Computed values

bare W(110), reaction NMe3 → C3H8N* + H* (by C-H scission; NMe3 = trimethylamine), 1.13 nm² cell, gas at 10 Pa | transition-state theory on rev-vdW-DF2//r2SCAN+rVV10 (remark: this method missed its lab check on sticking probabilities) | Arrhenius activation energy for reaction from the adsorbed state (250 °C) 0.42 eV | log10(k/s⁻¹) from the adsorbed state at 250 °C 8.4 | log10(k_rev/s⁻¹) at 250 °C -0.3 | log10 of the reaction probability per surface collision at 250 °C 0.0
amorphous SiO2 surface bearing 4.1 OH groups per nm², reaction O-H* + Ru(EtCp)2 → O-Ru(EtCp)* + EtCpH (Ru(EtCp)2 = bis(ethylcyclopentadienyl)ruthenium) at a full inhibitor layer of (3-aminopropyl)triethoxysilane (bound by APTES + H* → SiC7H18NO2* + C2H6O; 1.4 per nm²), less one molecule per cell,, A = 1.45 nm², P = 10 Pa | transition-state theory on rev-vdW-DF2//r2SCAN+rVV10 (remark: not checked against measurements; one patch of a glass that a learned potential made; the slab has a lower form; with estimated vibrations) | Arrhenius activation energy for reaction from the adsorbed state (250 °C) 2.34 eV | log10(k/s⁻¹) from the adsorbed state at 250 °C -11.5 | log10(k_rev/s⁻¹) at 250 °C 4.2 | kB T² d ln k_des/dT for the gaseous product at 250 °C 1.36 eV | log10 of the first-order rate constant for desorption of the gaseous product in s⁻¹ at 250 °C 4.6 | log10 of the gross forward rate per site in s⁻¹ at 250 °C, not corrected for the reverse reaction -16.3
amorphous Si3N4 with 4.3 NH2 and 4.3 NH per nm², reaction N-H* + MoO2(acac)2 → N-MoO2(acac)* + Hacac (MoO2(acac)2 = bis(acetylacetonato)dioxomolybdenum) at a full inhibitor layer of acetylacetone (enol) (bound by Hacac + NH2* → C5H7O2* + NH3; 3.4 per nm²), 1.16 nm² cell, gas at 10 Pa | transition-state theory on HSE06-D3(BJ)//r2SCAN+rVV10 (remark: not checked against measurements; crowded by its periodic images; from a constrained structure, not a true saddle; its edge-sharing tetrahedra may be unusually reactive; one patch of a glass that a learned potential made; the slab has a lower form; with estimated vibrations) | Arrhenius activation energy for reaction from the adsorbed state (250 °C) 4.88 eV | log10(k/s⁻¹) from the adsorbed state at 250 °C -35.4
amorphous Al2O3 with 7.2 OH per nm², reaction Mo(CO)6 → Mo(CO)5* + CO at a full inhibitor layer of trichloro(propyl)silane (bound by Si(nPr)Cl3 + H* → SiC3H7Cl2* + HCl; 2.7 per nm²), 1.11 nm² cell, gas at 10 Pa | transition-state theory on optB88-vdW//r2SCAN+rVV10 (remark: not checked against measurements; a higher saddle may lie on the way; one patch of a glass that a learned potential made; the slab has a lower form; with estimated vibrations) | Arrhenius activation energy for reaction from the adsorbed state (250 °C) 3.48 eV | log10(k/s⁻¹) from the adsorbed state at 250 °C -21.3 | log10(k_rev/s⁻¹) at 250 °C 9.5 | log10 of the reaction probability per surface collision at 250 °C -29.6